NbWMo2 in P4/mmm / r2SCAN meta-GGA / formation energy from the elements -0.10 eV per atom
Nb10Mo in C2/m / r2SCAN meta-GGA / formation energy from the elements -0.02 eV per atom
FeCo3Al4 in P4/mmm / r2SCAN meta-GGA / formation energy from the elements -0.46 eV per atom
OsBr6F2 in P21/c / r2SCAN+rVV10 / formation energy from the elements -0.56 eV per atom
ScUSe4 in P2/m / r2SCAN+rVV10 / formation energy from the elements -1.55 eV per atom
Na2PbV2O7 in R32 / r2SCAN meta-GGA / formation energy from the elements -2.25 eV per atom
FeNi6Cu in P-6m2 / r2SCAN meta-GGA / formation energy from the elements -0.01 eV per atom
La3SeI7 in P3m1 / r2SCAN+rVV10 / formation energy from the elements -1.77 eV per atom
Y2Rh5InGa2 in P4/mbm / r2SCAN meta-GGA / formation energy from the elements -0.84 eV per atom
BaSb2 in P2_1/m / r2SCAN+rVV10 / formation energy from the elements -0.90 eV per atom
Y4PdPt3 in Pmm2 / r2SCAN meta-GGA / formation energy from the elements -1.24 eV per atom
La2Cu3Ga in Fmmm / r2SCAN meta-GGA / formation energy from the elements -0.31 eV per atom